GGA-PBEsol run on B2 RuAl, -1.5% (111) biaxial strain (remark: without LO-TO splitting) finished: maximum zone-center phonon frequency (no LO-TO splitting) = 347 cm-1
GGA-PBEsol run on trigonal Al3AsSb2 (P3m1, trigonal) finished: compression modulus = 58 GPa
GGA-PBEsol run on Mg2WB6 (P6/mmm), +2% biaxial strain in the (0001) plane finished: DOS near E_F (about ±0.2 eV) = 0.261 states/eV per atom, mean in-plane stress σ_∥ (positive = tensile) = 11.15 GPa
DFT-LDA run on cubic Ti3SiC4 (P-43m, cubic) finished: unit cell dimension a = 4.575 Å, theoretical density = 3.811 g/cm3, mean nearest-neighbor separation = 1.941 Å
GGA-PBEsol run on cubic Ni3N4 (Fd-3m, cubic) (remark: without LO-TO splitting) finished: maximum zone-center phonon frequency (no LO-TO splitting) = 687 cm-1
DFT-LDA run on trigonal ordered Ga0.625Al0.375Se (P3m1, trigonal) finished: volume = 23.6 Å3/atom
GGA-PBEsol run on rhombohedral PbBi2TiO6 (R3, rhombohedral), +2% biaxial (0001) strain at constant perpendicular cell length (remark: without LO-TO splitting) finished: maximum zone-center phonon frequency (no LO-TO splitting) = 586 cm-1
r²SCAN run on monoclinic Cd2CoReO6 (P21/c, monoclinic) finished: largest local spin magnetic moment μ_spin = 2.660 Bohr magnetons